With transition-state theory on r2SCAN+rVV10, we obtain for the reaction SiMe2(C2H4CF3)(NMe2) → SiMe2(C2H4CF3)* + NMe2* (SiMe2(C2H4CF3)(NMe2) = (dimethylamino)dimethyl(3,3,3-trifluoropropyl)silane) on bare Ru(0001) slab (1.01 nm² supercell, gas pressure 10 Pa) (remark: this method missed its lab check on sticking probabilities; crowded by its periodic images; with estimated vibrations) a log10 of the prefactor of the reaction from the adsorbed state in s⁻¹ (250 °C) of 12.3 and a log10 of the rate constant of the reaction from the adsorbed state in s⁻¹ (250 °C) of 2.7. Calculations on the reaction BuSH → SBu* + H* (by S-H scission, opening one of the surface's Si-O bonds; BuSH = butanethiol) on α-cristobalite SiO2(101) with 4.9 Si-H per nm² (1.63 nm² cell, gas at 10 Pa) with transition-state theory on r2SCAN+rVV10 (remark: this method missed its lab check on sticking probabilities; with estimated vibrations) yield a log10 of the prefactor of the reaction from the adsorbed state in s⁻¹ (250 °C) of 11.7 and a log10 of the rate constant of the reaction from the adsorbed state in s⁻¹ (250 °C) of -5.3. With transition-state theory on r2SCAN+rVV10, we obtain for the reaction Mo(NtBu)2(NMe2)2 → Mo(NtBu)(NMe2)2* + NtBu* (Mo(NtBu)2(NMe2)2 = bis(tert-butylimido)bis(dimethylamido)molybdenum) at a full inhibitor layer of trimethoxy(propyl)silane (bound by Si(nPr)(OMe)3 → SiC5H13O2* + CH2O* + ½ H2; 2.0 per nm²) on bare W(110) slab (1.48 nm² supercell, gas pressure 10 Pa) (remark: not checked against measurements; from a constrained structure, not a true saddle; its electronic state is in doubt; with estimated vibrations) a log10 of the prefactor of the reaction from the adsorbed state in s⁻¹ (250 °C) of 9.2 and a log10 of the rate constant of the reaction from the adsorbed state in s⁻¹ (250 °C) of -66.5. With transition-state theory on r2SCAN+rVV10, we obtain for the reaction [C6H6N]* + WF6 → F* + [C6H6N]WF5 at a full inhibitor layer of aniline (bound by aniline → C6H6N* + ½ H2; 4.5 per nm²) on bare TiN(100) slab (1.78 nm² supercell, gas pressure 10 Pa) (remark: not checked against measurements; from a constrained structure, not a true saddle; other bonds change too; the top may be a constrained point on the way into the layer; with estimated vibrations) a log10 of the prefactor of the reaction from the adsorbed state in s⁻¹ (400 °C) of 12.2 and a log10 of the rate constant of the reaction from the adsorbed state in s⁻¹ (400 °C) of 0.0. Calculations on the reaction MoOCl4 → MoOCl3* + Cl* at a full inhibitor layer of butanal (bound by butanal → C4H7O* + ½ H2; 5.9 per nm²), less one molecule per cell, on bare Mo(110) (1.54 nm² cell, gas at 10 Pa) with transition-state theory on r2SCAN+rVV10 (remark: not checked against measurements; from a constrained structure, not a true saddle; the adsorbed precursor is ionized, so this holds only at about one per cell; the rate leaves out the wait in a deeper state, so may be far too fast; the top may be a constrained point on the way into the layer; with estimated vibrations) yield a log10 of the prefactor of the reaction from the adsorbed state in s⁻¹ (400 °C) of 12.6 and a log10 of the rate constant of the reaction from the adsorbed state in s⁻¹ (400 °C) of 7.4. With transition-state theory on r2SCAN+rVV10, we obtain for the reaction O-H* + WF6 → O-WF5* + HF at a full inhibitor layer of aniline (bound by aniline + OH* → C6H6N* + H2O; 4.5 per nm²), less one molecule per cell, on amorphous Al₂O₃ surface with an OH density of 7.2 nm⁻² (1.11 nm² supercell, gas pressure 10 Pa) (remark: not checked against measurements; from a constrained structure, not a true saddle; one patch of a glass that a learned potential made; the slab has a lower form; the true top may be higher; with estimated vibrations) a log10 of the prefactor of the reaction from the adsorbed state in s⁻¹ (400 °C) of 13.3 and a log10 of the rate constant of the reaction from the adsorbed state in s⁻¹ (400 °C) of 0.6. Calculations on the reaction benzotriazole → C6H5N3* (with its ring open) on bare Cu(111) (0.88 nm² cell, gas at 10 Pa) with transition-state theory on r2SCAN+rVV10 (remark: this method missed its lab check on sticking probabilities; with estimated vibrations) yield a log10 of the prefactor of the reaction from the adsorbed state in s⁻¹ (250 °C) of 13.1 and a log10 of the rate constant of the reaction from the adsorbed state in s⁻¹ (250 °C) of 3.9. With transition-state theory on r2SCAN+rVV10, we obtain for the reaction O-H* + HfCp(OMe)3 → O-Hf(OMe)3* + CpH (HfCp(OMe)3 = (cyclopentadienyl)trimethoxohafnium) at a full inhibitor layer of bis(dimethylamino)dimethylsilane (bound by SiMe2(NMe2)2 + H* → SiC4H12N* + C2H7N; 1.7 per nm²) on amorphous HfO₂ surface with an OH density of 6.7 nm⁻² (1.19 nm² supercell, gas pressure 10 Pa) (remark: not checked against measurements; one patch of a glass that a learned potential made; with estimated vibrations) a log10 of the prefactor of the reaction from the adsorbed state in s⁻¹ (250 °C) of 6.7 and a log10 of the rate constant of the reaction from the adsorbed state in s⁻¹ (250 °C) of -1.6. Calculations on the reaction O-[C4H12NSi]* + TiCl4 → O-TiCl3* + [C4H12NSi]Cl* at a full inhibitor layer of bis(dimethylamino)dimethylsilane (bound by SiMe2(NMe2)2 + H* → SiC4H12N* + C2H7N; 2.0 per nm²), less one molecule per cell, on amorphous TiO₂ surface with an OH density of 4.1 nm⁻² (1.46 nm² supercell, gas pressure 10 Pa) with transition-state theory on r2SCAN+rVV10 (remark: not checked against measurements; one patch of a glass that a learned potential made; with estimated vibrations) yield a log10 of the prefactor of the reaction from the adsorbed state in s⁻¹ (250 °C) of 13.1 and a log10 of the rate constant of the reaction from the adsorbed state in s⁻¹ (250 °C) of 2.6. With transition-state theory on r2SCAN+rVV10, we obtain for the reaction N-H* + Mo(C6H6)2 → N-Mo(C6H6)(C6H6·H)* on amorphous Si₃N₄, surface groups: 4.3 NH₂/nm² + 4.3 NH/nm² (1.16 nm² supercell, gas pressure 10 Pa) (remark: this method missed its lab check on sticking probabilities; a lower path may exist; an approximate top, which may be no true saddle; its edge-sharing tetrahedra may be unusually reactive; one patch of a glass that a learned potential made; the slab has a lower form) a log10 of the prefactor of the reaction from the adsorbed state in s⁻¹ (250 °C) of 11.7 and a log10 of the rate constant of the reaction from the adsorbed state in s⁻¹ (250 °C) of -4.7. With transition-state theory on r2SCAN+rVV10, we obtain for the reaction SiH4 → SiH3* + H* (opening one of the surface's Si-Si bonds) on Si(110) surface with each topmost Si atom capped by one hydrogen atom (1.25 nm² supercell, gas pressure 10 Pa) (remark: this method missed its lab check on sticking probabilities; with estimated vibrations) a log10 of the prefactor of the reaction from the adsorbed state in s⁻¹ (250 °C) of 11.2 and a log10 of the rate constant of the reaction from the adsorbed state in s⁻¹ (250 °C) of -12.9.